1. O-terminated TiN(111) with 1 ML O on the sites of the next N layer and H on 1/3 of the O atoms, reaction O-H* + Si(nPr)(OMe)3 → O-Si(nPr)(OMe)2* + MeOH (Si(nPr)(OMe)3 = trimethoxy(propyl)silane), 0.93 nm² supercell: r2SCAN+rVV10 Bader charge on the reacting H atom in the transition state 0.66 e, Bader charge on the reacting Si atom in the transition state 3.22 e
2. otherwise clean Si(001)-2×1 under −3.0% in-plane strain, reaction Cl* + H* → HCl(g) (recombinative desorption) at neighbouring atoms of two dimers in one row (Si-Cl and Si-H), 2.22 nm² surface cell: RPBE//r2SCAN+rVV10 (remark: r2SCAN+rVV10 missed its lab check on barriers; a state with two lone dangling bonds may have a lower, spin-polarized form; no saddle was found) activation energy barrier (Ea) 1.83 eV